| crystal | space group | system | theory | remark | result |
|---|---|---|---|---|---|
| HfSiO4 | I41/amd | vacancy of Hf next to a vacancy of O, charge -3, spin 1/2, about Cs symmetry, nucleus: O with 1 Si at 1.63 Å and 2 Hf at 2.19 to 2.28 Å, 1.63 Å from the atom with the most spin | hybrid DFT (HSE06) | the sign means little, as η is near 1 | e²qQ/h for ¹⁷O 3.35 MHz; asymmetry of the EFG tensor 0.95 |
| monoclinic InGaZnO4 | P2/m | Ga–vacancy defect pair (GaZn–VZn), Ga and Zn ordered in rows, charge 0, spin 1/2, about Cs symmetry, nucleus: O with 1 Zn at 2.02 Å and 3 In at 2.15 to 2.19 Å, 2.71 Å from the atom with the most spin | DD-PBE0 on HSE06 geometries | this charge is never the stable one; the sign means little, as η is near 1 | e²qQ/h for ¹⁷O 1.01 MHz |
| α-quartz SiO2 | P3_221 | B–N defect pair (BSi–NO), charge 0, spin 1, about C1 symmetry, nucleus: O with 1 B at 1.42 Å and 1 Si at 1.59 Å, 2.45 Å from the atom with the most spin | r2SCAN on HSE06 geometries | the ground state is unsure; HSE06, which gave the structure, may spread the hole too far | e²qQ/h for ¹⁷O -6.05 MHz; site spin magnetisation (Voronoi-cell integration) 0.042 electrons |
| monoclinic HfO2 | P21/c | Fe on Hf's site, charge -1, spin 5/2, about C1 symmetry, nucleus: O with 3 Hf at 2.13 to 2.24 Å and 1 Fe at 2.17 Å, 2.17 Å from the atom with the most spin | r2SCAN on HSE06 geometries | - | e²qQ/h for ¹⁷O -1.12 MHz; site spin magnetisation (Voronoi-cell integration) 0.082 electrons |
| alpha-Al2O3 | R-3c | Al self-interstitial (Al_{i}), charge 0, spin 1/2, about C3 symmetry, nucleus: O with 4 Al at 1.81 to 2.02 Å, 1.81 Å from the atom with the most spin, mean of 3 alike | DD-PBE0 on HSE06 geometries | the state is in doubt; the sign means little, as η is near 1 | e²qQ/h for ¹⁷O -1.64 MHz |
| bixbyite In2O3 | Ia-3 | N–N defect pair (NO–NO), charge +1, spin 1/2, about C2 symmetry, nucleus: O with 4 In at 2.11 to 2.24 Å, 2.92 Å from the atom with the most spin, mean of 2 alike | hybrid DFT (HSE06) | - | e²qQ/h for ¹⁷O 1.08 MHz; asymmetry of the EFG tensor 0.75; site spin magnetisation (Voronoi-cell integration) 0.005 electrons; l = 1 component of the spin population in the atom's PAW sphere 0.005 electrons |
| hexagonal La2O3 | P-3m1 | H–H defect pair (H_{i}–H_{i}), charge -1, spin 1/2, about C2 symmetry, nucleus: O with 4 La at 2.35 to 2.47 Å and 1 H at 2.46 Å, 2.46 Å from the atom with the most spin, mean of 2 alike | r2SCAN on HSE06 geometries | this charge is never the stable one | e²qQ/h for ¹⁷O 0.41 MHz; site spin magnetisation (Voronoi-cell integration) 0.059 electrons |
| α-quartz GeO2 | P3121 | vacancy of O, charge +1, spin 1/2, about C1 symmetry, nucleus: O with 2 Ge at 1.74 to 1.76 Å, 1.76 Å from the atom with the most spin | r2SCAN on HSE06 geometries | this charge is never the stable one | e²qQ/h for ¹⁷O -7.50 MHz; site spin magnetisation (Voronoi-cell integration) 0.076 electrons |
| rutile TiO2 | - | Ti-site Cu (CuTi), charge 0, spin 3/2, about C1 symmetry, nucleus: O with 3 Ti at 1.91 to 2.00 Å, 3.54 Å from the atom with the most spin, mean of 2 alike | r2SCAN on HSE06 geometries | a lower, rearranged state exists | e²qQ/h for ¹⁷O 1.43 MHz; site spin magnetisation (Voronoi-cell integration) 0.036 electrons |
| Si2N2O | Cmc21 | O on N's site next to a vacancy of N, charge -1, spin 1/2, about C1 symmetry, nucleus: O with 2 Si at 1.63 to 1.65 Å, part of the defect, 2.59 Å from the atom with the most spin | r2SCAN on HSE06 geometries | - | e²qQ/h for ¹⁷O -4.93 MHz; site spin magnetisation (Voronoi-cell integration) 0.024 electrons |
| beta-Ga2O3 | C2/m | Ga-site Fe (FeGa), charge 0, spin 5/2, on the Ga site with 6 O at a mean 2.00 Å, about Cs symmetry, nucleus: O with 2 Ga at 1.83 Å and 1 Fe at 1.96 Å, 1.96 Å from the atom with the most spin | r2SCAN on HSE06 geometries | - | e²qQ/h for ¹⁷O 5.61 MHz; site spin magnetisation (Voronoi-cell integration) 0.125 electrons |
| monoclinic HfZrO4 | Pc | Hf-site Ga (GaHf), polar orthorhombic phase, Hf and Zr in alternate (001) planes, charge -2, spin 1/2, about C1 symmetry, nucleus: O with 2 Zr at 2.06 to 2.16 Å and 1 Hf at 2.09 Å, 2.67 Å from the atom with the most spin | DD-PBE0 on HSE06 geometries | this charge is never the stable one; the sign means little, as η is near 1 | e²qQ/h for ¹⁷O -1.33 MHz |
| antiferrodistortive SrTiO3 | - | missing Ti atom (VTi), charge -3, spin 1/2, about C1 symmetry, nucleus: O with 2 Ti at 1.88 to 2.05 Å and 2 Sr at 2.58 to 2.60 Å, 2.79 Å from the atom with the most spin | r2SCAN on HSE06 geometries | this charge is never the stable one; some of the distortion may be the host's own | e²qQ/h for ¹⁷O -1.34 MHz; site spin magnetisation (Voronoi-cell integration) 0.018 electrons |
| rutile SnO2 | P4_2/mnm | Sn-site Fe (FeSn), charge +1, spin 3/2, about D2h symmetry, nucleus: O with 1 Fe at 1.93 Å and 2 Sn at 2.12 Å, 1.93 Å from the atom with the most spin, mean of 2 alike | hybrid DFT (HSE06) | the ground state is unsure; the sign means little, as η is near 1 | e²qQ/h for ¹⁷O 8.20 MHz; asymmetry of the EFG tensor 0.92 |
| MgO | - | vacancy–vacancy defect pair (VO–VO), charge +1, spin 1/2, about D2h symmetry, nucleus: O with 6 Mg at 2.09 to 2.12 Å, 3.7 Å from the atom with the most spin, mean of 4 alike | r2SCAN on HSE06 geometries | - | e²qQ/h for ¹⁷O 0.16 MHz; site spin magnetisation (Voronoi-cell integration) 0.001 electrons |
| monoclinic ZrO2 | - | Zr-site Cu (CuZr), charge -2, spin 1/2, about C1 symmetry, nucleus: O with 1 Cu at 2.10 Å and 3 Zr at 2.14 to 2.26 Å, 2.1 Å from the atom with the most spin | r2SCAN on HSE06 geometries | - | e²qQ/h for ¹⁷O -1.81 MHz; site spin magnetisation (Voronoi-cell integration) 0.083 electrons |